Task: estimate the DFT-PBEsol result for La1 N1 S2 Ti1 (space group I212121).
Answer: heat of formation -1.70 eV atom⁻¹

Task: estimate the DFT-PBEsol result for CuAu-ordered In0.5Ga0.5Sb.
Answer: heat of formation -0.08 eV atom⁻¹

Q: What does SevenNet-0 (machine-learned potential) give for α-NaAlO2 (space group R-3m)?
A: The heat of formation is -2.58 eV atom⁻¹.
As measured, NaAlO2 (Pna21) has a formation enthalpy of -1133 kJ/mol (298 K).

Q: What does DFT-PBE give for As1 Ga3 P2 (space group P3m1)?
A: The heat of formation is -0.41 eV atom⁻¹.